Computed values

1. WN$_2$ [P$\bar{6}$m2], +2.4% biaxial strain in the (10-10) plane, other dimensions held: PBEsol (remark: without LO-TO splitting) highest-frequency Γ mode without LO–TO splitting 947 cm-1
2. TiVAlN [P$\bar{6}$m2]: LDA volume per atom 11.9 Å³/atom
3. CuGaSn [F$\bar{4}$3m]: PBEsol volume per atom 18.7 Å³/atom
4. Ag$_2$Cu$_2$TiTe$_4$ [I$\bar{4}$2m]: r2SCAN+SOC E$_f$ -0.35 eV atom⁻¹